Relaxed structures from a DFT study of these cases, among others:
- a parallel bilayer of H-WTe2 on HfS2 in AbC AbA stacking; sites lettered from the bottom, anions in capitals, strained to a common lattice
- a parallel bilayer of H-WTe2 on HfS2 in AbC BcB stacking; sites lettered from the bottom, anions in capitals, strained to a common lattice
- a parallel bilayer of H-WTe2 on HfS2 midway between AbC AbA and AbC BcB stacking; sites lettered from the bottom, anions in capitals, strained to a common lattice
- a parallel bilayer of H-WTe2 on HfS2 in AbC CaC stacking; sites lettered from the bottom, anions in capitals, strained to a common lattice
- a parallel bilayer of H-WTe2 on HfS2 sliding from AbC AbA to AbC BcB stacking; sites lettered from the bottom, anions in capitals, strained to a common lattice
- a parallel bilayer of H-WTe2 on HfS2 with its upper layer shifted 1/6 of the cell's long diagonal from AbC CaC stacking; sites lettered from the bottom, anions in capitals, strained to a common lattice
- a parallel bilayer of H-WTe2 on HfS2 with its upper layer shifted 5/12 of the cell's long diagonal from AbC CaC stacking; sites lettered from the bottom, anions in capitals, strained to a common lattice
- a parallel bilayer of H-WTe2 on HfS2 with its upper layer shifted 7/12 of the cell's long diagonal from AbC CaC stacking; sites lettered from the bottom, anions in capitals, strained to a common lattice

They can include metastable forms, forms that only their symmetry keeps from distorting, and reference structures, such as a clean host or a free molecule. Many lattices were held, and may come from another functional.

A free-standing sheet (2 Te and 1 W atoms), relaxed in r2SCAN+rVV10:
3
Lattice="3.1024 -1.7912 0 3.1024 1.7912 0 0 0 18" pbc="T T F"
Te 0 0 7.216
W 2.068 0 9
Te 0 0 10.784

A free-standing sheet (1 Hf, 2 S, 2 Te and 1 W atoms), relaxed in r2SCAN+rVV10:
6
Lattice="3.1024 -1.7912 0 3.1024 1.7912 0 0 0 24" pbc="T T F"
S 0 0 6.813
Hf 2.068 0 8.27
S 4.137 0 9.73
Te 4.137 0 13.618
W 0 0 15.404
Te 4.137 0 17.188

A free-standing sheet (1 Hf, 2 S, 2 Te and 1 W atoms), relaxed in r2SCAN+rVV10 with the layers' lateral shift held:
6
Lattice="3.1024 -1.7912 0 3.1024 1.7912 0 0 0 24" pbc="T T F"
S 0.001 0 6.942
Hf 2.071 0 8.4
S 4.133 0 9.861
Te 5.174 0 13.489
W 1.034 0 15.274
Te 5.168 0 17.058

A free-standing sheet (1 Hf, 2 S, 2 Te and 1 W atoms), relaxed in r2SCAN+rVV10:
6
Lattice="3.1024 -1.7912 0 3.1024 1.7912 0 0 0 24" pbc="T T F"
S 0 0 7.11
Hf 2.068 0 8.568
S 4.137 0 10.031
Te 0 0 13.321
W 2.068 0 15.105
Te 0 0 16.889

A free-standing sheet (1 Hf, 2 S, 2 Te and 1 W atoms), relaxed in r2SCAN+rVV10 with the layers' lateral shift held:
6
Lattice="3.1024 -1.7912 0 3.1024 1.7912 0 0 0 24" pbc="T T F"
S 6.204 0 7.079
Hf 2.068 0 8.537
S 4.138 0 9.999
Te 0.515 0 13.351
W 2.586 0 15.136
Te 0.518 0 16.92

A free-standing sheet (1 Hf, 2 S, 2 Te and 1 W atoms), relaxed in r2SCAN+rVV10 with the layers' lateral shift held:
6
Lattice="3.1024 -1.7912 0 3.1024 1.7912 0 0 0 24" pbc="T T F"
S 6.204 0 7.046
Hf 2.069 0 8.504
S 4.136 0 9.966
Te 1.034 0 13.384
W 3.103 0 15.169
Te 1.034 0 16.954

A free-standing sheet (1 Hf, 2 S, 2 Te and 1 W atoms), relaxed in r2SCAN+rVV10 with the layers' lateral shift held:
6
Lattice="3.1024 -1.7912 0 3.1024 1.7912 0 0 0 24" pbc="T T F"
S 0 0 7.058
Hf 2.07 0 8.515
S 4.134 0 9.978
Te 1.553 0 13.372
W 3.619 0 15.158
Te 1.55 0 16.942

A free-standing sheet (1 Hf, 2 S, 2 Te and 1 W atoms), relaxed in r2SCAN+rVV10:
6
Lattice="3.1024 -1.7912 0 3.1024 1.7912 0 0 0 24" pbc="T T F"
S 0 0 7.081
Hf 2.068 0 8.538
S 4.137 0 10.001
Te 2.068 0 13.349
W 4.137 0 15.135
Te 2.068 0 16.919

A free-standing sheet (1 Hf, 2 S, 2 Te and 1 W atoms), relaxed in r2SCAN+rVV10 with the layers' lateral shift held:
6
Lattice="3.1024 -1.7912 0 3.1024 1.7912 0 0 0 24" pbc="T T F"
S 0 0 6.939
Hf 2.065 0 8.397
S 4.141 0 9.858
Te 3.099 0 13.492
W 5.171 0 15.277
Te 3.106 0 17.061

A free-standing sheet (1 Hf and 2 S atoms), relaxed in rev-vdW-DF2:
3
Lattice="3.0931 -1.7858 0 3.0931 1.7858 0 0 0 17" pbc="T T F"
S 0 0 7.025
Hf 2.062 0 8.5
S 4.124 0 9.975

A free-standing sheet (2 Te and 1 W atoms), relaxed in rev-vdW-DF2:
3
Lattice="3.0931 -1.7858 0 3.0931 1.7858 0 0 0 18" pbc="T T F"
Te 0 0 7.196
W 2.062 0 9
Te 0 0 10.804

A free-standing sheet (1 Hf, 2 S, 2 Te and 1 W atoms), relaxed in rev-vdW-DF2:
6
Lattice="3.0931 -1.7858 0 3.0931 1.7858 0 0 0 24" pbc="T T F"
S 0 0 6.829
Hf 2.062 0 8.303
S 4.124 0 9.782
Te 4.124 0 13.56
W 0 0 15.367
Te 4.124 0 17.171

A free-standing sheet (1 Hf, 2 S, 2 Te and 1 W atoms), relaxed in rev-vdW-DF2 with the layers' lateral shift held:
6
Lattice="3.0931 -1.7858 0 3.0931 1.7858 0 0 0 24" pbc="T T F"
S 0.001 0 6.953
Hf 2.066 0 8.427
S 4.119 0 9.907
Te 5.159 0 13.435
W 1.031 0 15.243
Te 5.152 0 17.047

A free-standing sheet (1 Hf, 2 S, 2 Te and 1 W atoms), relaxed in rev-vdW-DF2:
6
Lattice="3.0931 -1.7858 0 3.0931 1.7858 0 0 0 24" pbc="T T F"
S 0 0 7.133
Hf 2.062 0 8.606
S 4.124 0 10.091
Te 0 0 13.255
W 2.062 0 15.061
Te 0 0 16.866

A free-standing sheet (1 Hf, 2 S, 2 Te and 1 W atoms), relaxed in rev-vdW-DF2 with the layers' lateral shift held:
6
Lattice="3.0931 -1.7858 0 3.0931 1.7858 0 0 0 24" pbc="T T F"
S 6.185 0 7.097
Hf 2.062 0 8.571
S 4.126 0 10.054
Te 0.514 0 13.291
W 2.578 0 15.097
Te 0.517 0 16.902

A free-standing sheet (1 Hf, 2 S, 2 Te and 1 W atoms), relaxed in rev-vdW-DF2 with the layers' lateral shift held:
6
Lattice="3.0931 -1.7858 0 3.0931 1.7858 0 0 0 24" pbc="T T F"
S 0 0 7.073
Hf 2.065 0 8.546
S 4.122 0 10.029
Te 1.548 0 13.315
W 3.608 0 15.123
Te 1.545 0 16.927

A free-standing sheet (1 Hf, 2 S, 2 Te and 1 W atoms), relaxed in rev-vdW-DF2:
6
Lattice="3.0931 -1.7858 0 3.0931 1.7858 0 0 0 24" pbc="T T F"
S 0 0 7.092
Hf 2.062 0 8.565
S 4.124 0 10.049
Te 2.062 0 13.295
W 4.124 0 15.104
Te 2.062 0 16.908

A free-standing sheet (1 Hf, 2 S, 2 Te and 1 W atoms), relaxed in rev-vdW-DF2 with the layers' lateral shift held:
6
Lattice="3.0931 -1.7858 0 3.0931 1.7858 0 0 0 24" pbc="T T F"
S 0 0 6.946
Hf 2.057 0 8.42
S 4.129 0 9.901
Te 3.089 0 13.442
W 5.155 0 15.249
Te 3.097 0 17.054

A free-standing sheet (2 Te and 1 W atoms), relaxed in optB86b-vdW:
3
Lattice="3.0895 -1.7837 0 3.0895 1.7837 0 0 0 18" pbc="T T F"
Te 0 0 7.195
W 2.06 0 9
Te 0 0 10.805

A free-standing sheet (1 Hf, 2 S, 2 Te and 1 W atoms), relaxed in optB86b-vdW:
6
Lattice="3.0895 -1.7837 0 3.0895 1.7837 0 0 0 24" pbc="T T F"
S 0 0 6.825
Hf 2.06 0 8.301
S 4.119 0 9.782
Te 4.119 0 13.562
W 0 0 15.37
Te 4.119 0 17.175

A free-standing sheet (1 Hf, 2 S, 2 Te and 1 W atoms), relaxed in optB86b-vdW with the layers' lateral shift held:
6
Lattice="3.0895 -1.7837 0 3.0895 1.7837 0 0 0 24" pbc="T T F"
S 0.001 0 6.948
Hf 2.063 0 8.424
S 4.114 0 9.906
Te 5.153 0 13.439
W 1.03 0 15.247
Te 5.146 0 17.052

A free-standing sheet (1 Hf, 2 S, 2 Te and 1 W atoms), relaxed in optB86b-vdW:
6
Lattice="3.0895 -1.7837 0 3.0895 1.7837 0 0 0 24" pbc="T T F"
S 0 0 7.126
Hf 2.06 0 8.601
S 4.119 0 10.087
Te 0 0 13.26
W 2.06 0 15.067
Te 0 0 16.873

A free-standing sheet (1 Hf, 2 S, 2 Te and 1 W atoms), relaxed in optB86b-vdW with the layers' lateral shift held:
6
Lattice="3.0895 -1.7837 0 3.0895 1.7837 0 0 0 24" pbc="T T F"
S 6.177 0 7.091
Hf 2.06 0 8.567
S 4.121 0 10.052
Te 0.513 0 13.295
W 2.575 0 15.102
Te 0.516 0 16.908

A free-standing sheet (1 Hf, 2 S, 2 Te and 1 W atoms), relaxed in optB86b-vdW with the layers' lateral shift held:
6
Lattice="3.0895 -1.7837 0 3.0895 1.7837 0 0 0 24" pbc="T T F"
S 6.178 0 7.057
Hf 2.061 0 8.532
S 4.119 0 10.016
Te 1.03 0 13.329
W 3.09 0 15.138
Te 1.03 0 16.943

A free-standing sheet (1 Hf, 2 S, 2 Te and 1 W atoms), relaxed in optB86b-vdW with the layers' lateral shift held:
6
Lattice="3.0895 -1.7837 0 3.0895 1.7837 0 0 0 24" pbc="T T F"
S 0 0 7.067
Hf 2.062 0 8.542
S 4.117 0 10.027
Te 1.546 0 13.319
W 3.604 0 15.128
Te 1.543 0 16.933

A free-standing sheet (1 Hf, 2 S, 2 Te and 1 W atoms), relaxed in optB86b-vdW:
6
Lattice="3.0895 -1.7837 0 3.0895 1.7837 0 0 0 24" pbc="T T F"
S 0 0 7.087
Hf 2.06 0 8.561
S 4.119 0 10.047
Te 2.06 0 13.298
W 4.119 0 15.108
Te 2.06 0 16.913

A free-standing sheet (1 Hf, 2 S, 2 Te and 1 W atoms), relaxed in optB86b-vdW with the layers' lateral shift held:
6
Lattice="3.0895 -1.7837 0 3.0895 1.7837 0 0 0 24" pbc="T T F"
S 0 0 6.942
Hf 2.055 0 8.417
S 4.124 0 9.899
Te 3.086 0 13.445
W 5.149 0 15.253
Te 3.093 0 17.058

A free-standing sheet (1 Hf and 2 S atoms), relaxed in LDA:
3
Lattice="3.0452 -1.7581 0 3.0452 1.7581 0 0 0 17" pbc="T T F"
S 0 0 7.035
Hf 2.03 0 8.5
S 4.06 0 9.965

A free-standing sheet (2 Te and 1 W atoms), relaxed in LDA:
3
Lattice="3.0452 -1.7581 0 3.0452 1.7581 0 0 0 18" pbc="T T F"
Te 0 0 7.21
W 2.03 0 9
Te 0 0 10.79

A free-standing sheet (1 Hf, 2 S, 2 Te and 1 W atoms), relaxed in LDA:
6
Lattice="3.0452 -1.7581 0 3.0452 1.7581 0 0 0 24" pbc="T T F"
S 0 0 6.887
Hf 2.03 0 8.351
S 4.06 0 9.822
Te 4.06 0 13.531
W 0 0 15.324
Te 4.06 0 17.113

A free-standing sheet (1 Hf, 2 S, 2 Te and 1 W atoms), relaxed in LDA with the layers' lateral shift held:
6
Lattice="3.0452 -1.7581 0 3.0452 1.7581 0 0 0 24" pbc="T T F"
S 0 0 7.027
Hf 2.034 0 8.492
S 4.056 0 9.964
Te 5.078 0 13.39
W 1.015 0 15.183
Te 5.072 0 16.973

A free-standing sheet (1 Hf, 2 S, 2 Te and 1 W atoms), relaxed in LDA:
6
Lattice="3.0452 -1.7581 0 3.0452 1.7581 0 0 0 24" pbc="T T F"
S 0 0 7.235
Hf 2.03 0 8.699
S 4.06 0 10.178
Te 0 0 13.181
W 2.03 0 14.972
Te 0 0 16.763

A free-standing sheet (1 Hf, 2 S, 2 Te and 1 W atoms), relaxed in LDA with the layers' lateral shift held:
6
Lattice="3.0452 -1.7581 0 3.0452 1.7581 0 0 0 24" pbc="T T F"
S 6.088 0 7.193
Hf 2.03 0 8.657
S 4.062 0 10.134
Te 0.506 0 13.223
W 2.538 0 15.015
Te 0.509 0 16.806

A free-standing sheet (1 Hf, 2 S, 2 Te and 1 W atoms), relaxed in LDA with the layers' lateral shift held:
6
Lattice="3.0452 -1.7581 0 3.0452 1.7581 0 0 0 24" pbc="T T F"
S 6.089 0 7.149
Hf 2.033 0 8.613
S 4.059 0 10.089
Te 1.015 0 13.267
W 3.045 0 15.06
Te 1.015 0 16.851

A free-standing sheet (1 Hf, 2 S, 2 Te and 1 W atoms), relaxed in LDA with the layers' lateral shift held:
6
Lattice="3.0452 -1.7581 0 3.0452 1.7581 0 0 0 24" pbc="T T F"
S 6.09 0 7.156
Hf 2.034 0 8.62
S 4.057 0 10.097
Te 1.524 0 13.259
W 3.553 0 15.053
Te 1.521 0 16.843

A free-standing sheet (1 Hf, 2 S, 2 Te and 1 W atoms), relaxed in LDA:
6
Lattice="3.0452 -1.7581 0 3.0452 1.7581 0 0 0 24" pbc="T T F"
S 0 0 7.177
Hf 2.03 0 8.64
S 4.06 0 10.118
Te 2.03 0 13.237
W 4.06 0 15.032
Te 2.03 0 16.822

A free-standing sheet (1 Hf, 2 S, 2 Te and 1 W atoms), relaxed in LDA with the layers' lateral shift held:
6
Lattice="3.0452 -1.7581 0 3.0452 1.7581 0 0 0 24" pbc="T T F"
S 0.001 0 7.018
Hf 2.025 0 8.482
S 4.065 0 9.955
Te 3.042 0 13.399
W 5.075 0 15.192
Te 3.048 0 16.982

A free-standing sheet (1 Hf, 2 S, 2 Te and 1 W atoms), relaxed in r2SCAN+rVV10 with the layers' lateral shift held:
6
Lattice="3.1024 -1.7912 0 3.1024 1.7912 0 0 0 24" pbc="T T F"
S 3.101 1.789 7.007
Hf 2.069 -0.002 8.464
S 4.136 0.004 9.926
Te 1.034 0.444 13.424
W 3.102 0.448 15.209
Te 1.034 0.452 16.993
